| Formula | Symmetry | Theory | Result | experimental value |
|---|---|---|---|---|
| triclinic Sr16Ge3As2Te7 | P1 | r2SCAN+rVV10 | density 4.75 g/cm³; energy above competing phases 27 meV/atom; cohesive energy 3.84 eV/atom | - |
| orthorhombic Li3W2N5 | Cmc2_1 | r2SCAN+rVV10 | density 6.17 g/cm³; energy above competing phases 70 meV/atom; cohesive energy 5.31 eV/atom | - |
| orthorhombic nickel metavanadate (NiV2O6) | Pmma | r2SCAN+U | density 3.63 g/cm³; energy above competing phases 29 meV/atom | - |
| Ba3O2Te | Cmcm | r2SCAN+rVV10 | density 5.07 g/cm³; energy above competing phases 112 meV/atom; cohesive energy 4.97 eV/atom | - |
| K5Ba3Bi4Hf4O24 | P-43m | r2SCAN | density 7.30 g/cm³; energy above competing phases 16 meV/atom; cohesive energy 5.18 eV/atom; states at Fermi level 0.37 per eV per atom | - |
| trigonal In19As14Te7 | P31m | r2SCAN | density 5.50 g/cm³; energy above competing phases 41 meV/atom; cohesive energy 2.91 eV/atom; states at Fermi level 0.13 per eV per atom | - |
| hexagonal HgWSe2 | P-6m2 | r2SCAN+rVV10 | density 9.99 g/cm³; energy above competing phases 25 meV/atom; cohesive energy 4.07 eV/atom | - |
| scheelite-type yttrium orthovanadate | I4_1/a | r2SCAN | density 4.78 g/cm³; energy above competing phases 24 meV/atom; cohesive energy 6.61 eV/atom | YVO4 (I41/amd): density 4.22 g/cm³ (298 K) |